Computed values

Crystal & Case & Method & Remark & Result \\
\hline
bare MgO (100) substrate & surface Mg atom (bonded to 5 O, and to O of the adsorbate; 0.1 Å above the adsorbate-free surface's top heavy atom; one of 2 alike) beside adsorbed atomic O, coverage 0.71 per nm² & r2SCAN+rVV10 & - & smallest bonded Mg–O distance 2.05 Å; longest Mg–O bond length 2.32 Å; substrate–adsorbate bond distance d(Mg–O) 2.07 Å \\
the reaction CH2C(N)CHO* + O* → CH2C(N)CO* + OH* on Cu(111) & - & harmonic transition-state theory on r2SCAN+rVV10//rev-vdW-DF2 & the same calculation in rev-vdW-DF2 missed its lab check on barriers & log10 of the forward rate constant in s⁻¹ at 200 °C, per site at unit coverages 0.9; log10 of the forward rate constant in s⁻¹ at 300 °C, per site at unit coverages 3.2; log10 of the forward rate constant in s⁻¹ at 400 °C, per site at unit coverages 4.8; lg(k$_{rev}$/s⁻¹) at 300 °C, site-normalised, unit coverages 5.2 \\
gas-phase dissociative electron attachment e⁻ + SiH2Me2 → SiHMe2 + H⁻ & - & B2GP-PLYP-D3(BJ)//ωB97X-D3(BJ) & not checked against measurements & thermodynamic energy threshold E$_{thr}$ at 0 K 3.38 eV \\
gas-phase dissociative electron attachment e⁻ + AlMe2(OMe) → AlMe(OMe) + CH3⁻ & - & r2SCAN-D4//ωB97X-D3(BJ) & not checked against measurements & thermodynamic energy threshold E$_{thr}$ at 0 K 3.37 eV \\
the reaction NH2NH* → NH2* + NH* on Hf/N-terminated HfN(100) & - & r2SCAN+rVV10//rev-vdW-DF2 & not checked against measurements; the program warned about an electronic state & reaction energy at infinite separation of the adsorbed species -1.69 eV \\
conversion of surface-bound cyclo[C(CHCH$_3$)CHCHCHCHCH] to cyclo[C(CHCH$_2$)CHCHCHCHCH] by O adatoms, with OH* as co-product, on Mo(111) & - & harmonic transition-state theory on r2SCAN+rVV10//rev-vdW-DF2 & the same calculation in rev-vdW-DF2 missed its lab check on barriers & log10 of the forward rate constant in s⁻¹ at 200 °C, per site at unit coverages 6.3; log10 of the forward rate constant in s⁻¹ at 300 °C, per site at unit coverages 7.5; log10 of the forward rate constant in s⁻¹ at 400 °C, per site at unit coverages 8.3; lg(k$_{rev}$/s⁻¹) at 300 °C, site-normalised, unit coverages 7.7 \\
O-vacancy defect in low-density a-InGaZnO$_4$ (4.75 g cm⁻³) & 168-atom sample no. 7 & r2SCAN + transition-state theory & a learned potential made the glass; not checked against measurements & log10 D (cm²/s) at 100 °C, E$_F$ at the CBM, with trapping in charge state 0 -23.1; log10 D (cm²/s) at 200 °C, E$_F$ at the CBM, with trapping in charge state 0 -18.7; log10 D (cm²/s) at 300 °C, E$_F$ at the CBM, with trapping in charge state 0 -15.9; log10 D (cm²/s) at 400 °C, E$_F$ at the CBM, with trapping in charge state 0 -13.9 \\
glassy GeS$_2$ & one Ar atom, at one cell's lowest site, centred 3.77 Å from the nearest atom of the undisturbed glass, closest contact Ar to S 3.76 Å & rev-vdW-DF2 on r2SCAN+rVV10 geometries & not checked against measurements; a learned potential made the glass & solution energy (relative to the free gas, negative if bound) -0.25 eV \\